2H-WSe2, Ge replacing W; DD-RSH-CAM; zero phonon line (hole capture at charge -2) 0.89 eV; relaxation energy (hole capture at charge -2) 0.05 eV; emission peak if radiative (hole capture at charge -2) 0.83 eV; emission width at 300 K (hole capture at charge -2) 0.13 eV
zinc-blende ZnSe (F-43m), interstitial Ru; r²SCAN with HSE06 band edges (remark: a lower state may be missing); zero phonon line (hole capture at charge 0) 1.50 eV; relaxation energy (hole capture at charge 0) 0.43 eV; mean phonon energy (hole capture at charge 0) 19 meV; lower bound on the Huang Rhys factor (hole capture at charge 0) 23.0; classical barrier to nonradiative capture (hole capture at charge 0) 0.66 eV; emission width at 300 K (hole capture at charge 0) 0.36 eV
C (Fd-3m), Ru on C's site; DD-RSH-CAM; zero phonon line (hole capture at charge -1) 5.10 eV; relaxation energy (hole capture at charge -1) 0.35 eV; mean phonon energy (hole capture at charge -1) 90 meV; lower bound on the Huang Rhys factor (hole capture at charge -1) 3.9; classical barrier to nonradiative capture (hole capture at charge -1) 15.87 eV; emission peak if radiative (hole capture at charge -1) 4.74 eV
ZnInGaO4 (R3m), Bi replacing Ga; r²SCAN with HSE06 band edges; zero phonon line (hole capture at charge 0) 1.52 eV; relaxation energy (hole capture at charge 0) 0.74 eV; mean phonon energy (hole capture at charge 0) 62 meV; lower bound on the Huang Rhys factor (hole capture at charge 0) 11.9; classical barrier to nonradiative capture (hole capture at charge 0) 0.20 eV; emission width at 300 K (hole capture at charge 0) 0.55 eV
HfZrO4 (Cmmm), Zn interstitial; r²SCAN with HSE06 band edges + a polaron self-interaction correction (remark: a lower state may be missing); zero phonon line (hole capture at charge +1) 4.65 eV; relaxation energy (hole capture at charge +1) 0.87 eV; mean phonon energy (hole capture at charge +1) 76 meV; lower bound on the Huang Rhys factor (hole capture at charge +1) 11.3; classical barrier to nonradiative capture (hole capture at charge +1) 4.12 eV; emission width at 300 K (hole capture at charge +1) 0.64 eV
AlSb (F-43m), P interstitial; r²SCAN+rVV10 with HSE06 band edges (remark: a lower state may be missing; a charge may not be stable); zero phonon line (electron capture at charge 0) 1.02 eV; relaxation energy (electron capture at charge 0) 0.19 eV; mean phonon energy (electron capture at charge 0) 31 meV; lower bound on the Huang Rhys factor (electron capture at charge 0) 6.1; classical barrier to nonradiative capture (electron capture at charge 0) 0.91 eV; emission width at 300 K (electron capture at charge 0) 0.25 eV
ceria (CeO2), As replacing Ce; HSE (remark: this method missed its lab check on levels); zero phonon line (hole capture at charge 0) 2.96 eV; relaxation energy (hole capture at charge 0) 0.85 eV; mean phonon energy (hole capture at charge 0) 64 meV; lower bound on the Huang Rhys factor (hole capture at charge 0) 13.4; classical barrier to nonradiative capture (hole capture at charge 0) 1.30 eV; emission peak if radiative (hole capture at charge 0) 2.11 eV
Pb2ZrTiO6 (R3m), Ce replacing Pb, on the 3a site with 9 O neighbours at a mean 2.77 Å; r²SCAN with HSE06 band edges (remark: not checked against measurements); zero phonon line (electron capture at charge +2) 2.27 eV; relaxation energy (electron capture at charge +2) 0.87 eV; mean phonon energy (electron capture at charge +2) 51 meV; lower bound on the Huang Rhys factor (electron capture at charge +2) 17.1; classical barrier to nonradiative capture (electron capture at charge +2) 0.56 eV; emission width at 300 K (electron capture at charge +2) 0.57 eV
2H-AlN, Sn replacing Al; r²SCAN with HSE06 band edges (remark: this method missed its lab check on levels); zero phonon line (hole capture at charge -1) 4.41 eV; relaxation energy (hole capture at charge -1) 1.09 eV; mean phonon energy (hole capture at charge -1) 63 meV; lower bound on the Huang Rhys factor (hole capture at charge -1) 17.4; classical barrier to nonradiative capture (hole capture at charge -1) 2.54 eV; emission width at 300 K (hole capture at charge -1) 0.67 eV
tetragonal PbTiO3 (P4mm), interstitial Mg; HSE (remark: a lower state may be missing; this method missed its lab check on levels); zero phonon line (hole capture at charge +1) 2.66 eV; relaxation energy (hole capture at charge +1) 0.88 eV; mean phonon energy (hole capture at charge +1) 81 meV; lower bound on the Huang Rhys factor (hole capture at charge +1) 10.8; classical barrier to nonradiative capture (hole capture at charge +1) 0.91 eV; emission peak if radiative (hole capture at charge +1) 1.78 eV
o-HfO2 (Pca2_1), Cu replacing Hf; r²SCAN with HSE06 band edges (remark: this method missed its lab check on levels); zero phonon line (hole capture at charge -3) 3.85 eV; relaxation energy (hole capture at charge -3) 1.55 eV; mean phonon energy (hole capture at charge -3) 43 meV; lower bound on the Huang Rhys factor (hole capture at charge -3) 36.1; classical barrier to nonradiative capture (hole capture at charge -3) 0.85 eV; emission width at 300 K (hole capture at charge -3) 0.74 eV
tetragonal SnO, Rh replacing Sn; DD-RSH-CAM (remark: an unsure finite-size correction; this method missed its lab check on levels); zero phonon line (electron capture at charge 0) 0.35 eV
ScAl7N8 (Cm), Ta replacing Sc, an ordered alloy; DD-RSH-CAM; zero phonon line (hole capture at charge +1) 4.15 eV; relaxation energy (hole capture at charge +1) 0.89 eV; mean phonon energy (hole capture at charge +1) 88 meV; lower bound on the Huang Rhys factor (hole capture at charge +1) 10.1; classical barrier to nonradiative capture (hole capture at charge +1) 3.01 eV; emission peak if radiative (hole capture at charge +1) 3.27 eV
zincite (ZnO), Ag replacing Zn; r²SCAN with HSE06 band edges + a polaron self-interaction correction (remark: this method missed its lab check on levels); zero phonon line (electron capture at charge 0) 1.11 eV; relaxation energy (electron capture at charge 0) 0.62 eV; mean phonon energy (electron capture at charge 0) 56 meV; lower bound on the Huang Rhys factor (electron capture at charge 0) 11.1; classical barrier to nonradiative capture (electron capture at charge 0) 0.10 eV
4H-SiC, Fe replacing C, on the 2a site with 4 Si neighbours at a mean 1.89 Å; DD-RSH-CAM (remark: this method missed its lab check on levels); zero phonon line (electron capture at charge +2) 1.76 eV; relaxation energy (electron capture at charge +2) 0.41 eV; mean phonon energy (electron capture at charge +2) 66 meV; lower bound on the Huang Rhys factor (electron capture at charge +2) 6.2; classical barrier to nonradiative capture (electron capture at charge +2) 1.11 eV; emission peak if radiative (electron capture at charge +2) 1.35 eV
2H-MoS2, Fe interstitial; HSE (remark: a lower state may be missing; this method missed its lab check on levels); zero phonon line (electron capture at charge +2) 0.98 eV; relaxation energy (electron capture at charge +2) 0.09 eV; emission peak if radiative (electron capture at charge +2) 0.89 eV; emission width at 300 K (electron capture at charge +2) 0.17 eV
rock-salt MgO, Fe interstitial; HSE (remark: a lower state may be missing; this method missed its lab check on levels); zero phonon line (hole capture at charge +1) 3.49 eV; relaxation energy (hole capture at charge +1) 1.54 eV; mean phonon energy (hole capture at charge +1) 61 meV; lower bound on the Huang Rhys factor (hole capture at charge +1) 25.3; classical barrier to nonradiative capture (hole capture at charge +1) 0.62 eV; emission peak if radiative (hole capture at charge +1) 1.96 eV
α-Ga2O3 (R-3c), La on Ga's site; DD-RSH-CAM; zero phonon line (electron capture at charge +1) 4.27 eV; relaxation energy (electron capture at charge +1) 1.63 eV; mean phonon energy (electron capture at charge +1) 60 meV; lower bound on the Huang Rhys factor (electron capture at charge +1) 27.4; classical barrier to nonradiative capture (electron capture at charge +1) 1.06 eV; emission peak if radiative (electron capture at charge +1) 2.64 eV
ZrO2 (Pca21), Ir on Zr's site; HSE; zero phonon line (electron capture at charge 0) 2.89 eV; relaxation energy (electron capture at charge 0) 0.94 eV; mean phonon energy (electron capture at charge 0) 74 meV; lower bound on the Huang Rhys factor (electron capture at charge 0) 12.7; classical barrier to nonradiative capture (electron capture at charge 0) 1.01 eV; emission peak if radiative (electron capture at charge 0) 1.95 eV
c-BAs, Ti interstitial; DD-RSH-CAM (remark: a lower state may be missing; a charge may not be stable; this method missed its lab check on levels); zero phonon line (electron capture at charge +2) 1.52 eV; relaxation energy (electron capture at charge +2) 0.06 eV; emission peak if radiative (electron capture at charge +2) 1.46 eV; emission width at 300 K (electron capture at charge +2) 0.13 eV
rhombohedral LaAlO3 (R-3c), Ru replacing Al; r²SCAN with HSE06 band edges; zero phonon line (hole capture at charge 0) 2.75 eV; relaxation energy (hole capture at charge 0) 0.83 eV; mean phonon energy (hole capture at charge 0) 79 meV; lower bound on the Huang Rhys factor (hole capture at charge 0) 10.4; classical barrier to nonradiative capture (hole capture at charge 0) 1.12 eV; emission width at 300 K (hole capture at charge 0) 0.63 eV
wurtzite GaN, Cr replacing Ga; HSE (remark: this method missed its lab check on levels); zero phonon line (hole capture at charge 0) 2.02 eV; relaxation energy (hole capture at charge 0) 0.72 eV; mean phonon energy (hole capture at charge 0) 76 meV; lower bound on the Huang Rhys factor (hole capture at charge 0) 9.5; classical barrier to nonradiative capture (hole capture at charge 0) 0.58 eV; emission peak if radiative (hole capture at charge 0) 1.30 eV
wurtzite BeO, Li interstitial; HSE (remark: a lower state may be missing; this method missed its lab check on levels); zero phonon line (hole capture at charge 0) 8.53 eV; relaxation energy (hole capture at charge 0) 2.94 eV; mean phonon energy (hole capture at charge 0) 93 meV; lower bound on the Huang Rhys factor (hole capture at charge 0) 31.7; classical barrier to nonradiative capture (hole capture at charge 0) 2.66 eV; emission peak if radiative (hole capture at charge 0) 5.59 eV
wurtzite CdS (P63mc), Cu on Cd's site; DD-RSH-CAM (remark: a charge may not be stable; a lower state may be missing; this method missed its lab check on levels); zero phonon line (electron capture at charge 0) 0.51 eV; relaxation energy (electron capture at charge 0) 0.29 eV; mean phonon energy (electron capture at charge 0) 28 meV; lower bound on the Huang Rhys factor (electron capture at charge 0) 10.4; classical barrier to nonradiative capture (electron capture at charge 0) 0.05 eV